{"compound": "amorphous mixed oxide of indium, gallium and zinc in the atomic proportions 1:2:1", "system": "O atom (bonded to 1 Ga and 3 Zn at 1.86 to 2.17 Å), pristine, quenched model 3", "method": "r²SCAN with semicore states", "remark": "such values missed their lab check; a learned potential made the glass", "C_Q(¹⁷O) [MHz]": 1.75}
{"compound": "aqueous conversion of [TiOCl2(OH)(H2O)2]⁻ (distorted octahedral, singlet) to [TiOCl2(OH)]⁻ (tetrahedral, singlet)", "system": "water in the balanced reaction taken as liquid", "method": "LC-ωPBE-D3(BJ)/SMD//B3LYP-D4 with no outer waters", "remark": "not checked against measurements", "standard Gibbs energy difference (products − reactants) at 25 °C [kJ mol⁻¹]": -16.5}